DFT results

## Ag₂GaAlSe₄ (I-4, no. 82)
r²SCAN results
magnetic moment: 0.00 μB/atom

## TiNb₂C₃ (Immm, no. 71)
r²SCAN results
magnetic moment: 0.00 μB/atom

## Li₇PbBi₇ZnCl₃₂ (P-4, no. 81)
r2SCAN+rVV10 results
magnetic moment: 0.00 μB/atom

## Sn₃TeSe₂ (P3m1, no. 156)
r2SCAN+rVV10 results
magnetic moment: 0.00 μB/atom

## Ag₃CuO₆ (P1, no. 1)
r2SCAN+U results
magnetic moment: 0.00 μB/atom

## Hf₂Se (P-3m1, no. 164)
rev-vdW-DF2 results
magnetic moment: 0.00 μB/atom

## alpha-Zn₃(PO₄)₂ (C2/c, no. 15)
GGA-PBEsol results
magnetic moment: 0.00 μB/atom

## Ag₃Au₃In (Ama2, no. 40)
r²SCAN results
magnetic moment: 0.00 μB/atom

## InF3 (Cmcm)
r²SCAN results
magnetic moment: 0.00 μB/atom

## ScVCoB₆ (Pbam, no. 55)
r²SCAN results
magnetic moment: 0.00 μB/atom

## Mo₂Re₂CN (P-6m2, no. 187)
r²SCAN results
magnetic moment: 0.00 μB/atom

## AgBiTeSe (R3m, no. 160)
GGA-PBEsol results
magnetic moment: 0.00 μB/atom

## LiBi₃Te₂ (R-3m, no. 166)
r2SCAN+rVV10 results
magnetic moment: 0.00 μB/atom

## rhombohedral FeF3 (R-3c)
r2SCAN+U results
magnetic moment: 0.00 μB/atom

## TiAl₄ (I4/m, no. 87)
r²SCAN results
magnetic moment: 0.00 μB/atom

## W₄B₄Se₁₁S (P-3m1, no. 164)
r2SCAN+rVV10 results
magnetic moment: 0.00 μB/atom